DFT results

When an ordered alloy formed by replacing 1 out of every 16 Mo atoms with Ti in molybdenum (Mo) (Im-3m) (neutral Mo15Ti supercell, space group Pm-3m, uniaxial tension along [100], transverse stresses relaxed) is calculated with RPBE, the true axial stress σt under 1% tensile strain is 3.38 GPa, the true axial stress σt under 2.5% tensile strain is 8.11 GPa, the true axial stress σt under 5% tensile strain is 15.1 GPa, the true axial stress σt under 7.5% tensile strain is 20.9 GPa, the true axial stress σt under 10% tensile strain is 25.1 GPa and the true axial stress σt under 12.5% tensile strain is 27.1 GPa.

When lithium fluoride (LiF) (Fm-3m) ([111] tensile deformation with full transverse and shear relaxation) is calculated with RPBE (remark: past the first instability in r2SCAN), the true axial stress σt under 32.5% tensile strain is 27.7 GPa, the true axial stress σt under 35% tensile strain is 28.4 GPa, the true axial stress σt under 37.5% tensile strain is 29.0 GPa, the true axial stress σt under 40% tensile strain is 29.4 GPa, the true axial stress σt under 42.5% tensile strain is 29.7 GPa and the true axial stress σt under 45% tensile strain is 29.9 GPa.

We ran r2SCAN meta-GGA on strontium fluoride (SrF2) (Fm-3m) (CaF2-type, under uniaxial tensile stress along [110]) (remark: past the first instability in r2SCAN) and found that its true axial stress σt under 15% tensile strain is 9.93 GPa, its true axial stress σt under 17.5% tensile strain is 10.7 GPa, its true axial stress σt under 20% tensile strain is 11.2 GPa, its true axial stress σt under 22.5% tensile strain is 11.5 GPa, its true axial stress σt under 25% tensile strain is 11.6 GPa and its true axial stress σt under 27.5% tensile strain is 11.6 GPa.

When rhodium aluminide (RhAl) (Pm-3m) ([111] tensile deformation with full transverse and shear relaxation) is calculated with r2SCAN meta-GGA, the true axial stress σt under 15% tensile strain is 22.1 GPa.